Within DD-RSH-CAM, C10H6Cl2N2S2 (space group No. 2) (P = 1 GPa) is found to have a calculated E_g^dir of 4.624 eV.
Within HSE06, Cs2KZrOF5 (space group I4mm) is found to have a calculated E_g^dir of 6.630 eV, a G_Hill of 16.62 GPa, a modulus of elasticity (Hill average) of 42.53 GPa, an elastic modulus C11 of 51.62 GPa, an elastic modulus C12 of 27.86 GPa and an elastic modulus C13 of 17.85 GPa.
C4H9PO4S (space group No. 7) (+3% [001] uniaxial strain, lateral dimensions fixed) was studied in HSE06+D3(BJ), where its calculated E_g^dir equals 5.479 eV and its hole conductivity effective mass (directional harmonic mean) equals 1.857 m_0.
Within r2SCAN, cubic double perovskite TaPb2ScO6 (P = 3 GPa) is found to have a calculated E_g^dir of 3.076 eV.
AlGa2P3 (space group No. 21) was studied in HSE06, where its calculated E_g^dir equals 2.328 eV.
C6Cl2N2S4 (space group P21/c) (at 4 GPa) was studied in HSE06+D3(BJ), where its calculated E_g^dir equals 1.244 eV.
When unstrained InN (P63mc) is measured, the band gap is 0.67 eV. InN (under +2.25% shear between [1-100] and [11-20]) was studied in B3LYP, where its calculated E_g^dir equals 0.905 eV, its E_strained − E_unstrained equals 1.764 meV per atom and its shear component of the stress tensor equals 1.520 GPa.
Zn4CdSe3Te2 (space group No. 8) (-0.8% isotropic strain within the (001) plane) was studied in HSE06, where its calculated E_g^dir equals 1.643 eV, its E_strained − E_unstrained equals 0.850 meV per atom and its average in-plane stress (tensile positive) equals -0.646 GPa.
PdSrBr6 (space group No. 148) (uniaxial strain ε = +1% along [1-100]) was studied in DD-r²SCANH, where its calculated E_g^dir equals 2.130 eV.
PtRbO6I (space group No. 149) was studied in TPSSh, where its calculated E_g^dir equals 3.188 eV.
Within HSE06, PbCdLi2O4 (space group No. 10) is found to have a calculated E_g^dir of 2.174 eV.
CsO2Cl (space group No. 63) (+3% isotropic strain within the (100) plane) was studied in GLLB-SC, where its calculated E_g^dir equals 5.343 eV.